TM predicts that Cu3Ag (Cmmm, #65) has an energy of formation of 0.11 eV/atom.
When AlSb (F-43m) is measured, the formation enthalpy is -12.034 kcal/mol, or -0.26092 eV/atom (298 K). RPA@r2SCAN predicts that AlSb (F-43m, #216) has an energy of formation of -0.33 eV/atom.